When BaCu3Ge2 [C2/m, no. 12] is calculated with r²SCAN, the total magnetic moment per atom is 0.00 Bohr magnetons per atom.

We ran r2SCAN+rVV10 on GeS4Sb4 [P-3m1, no. 164] and found that its total magnetic moment per atom is 0.00 Bohr magnetons per atom.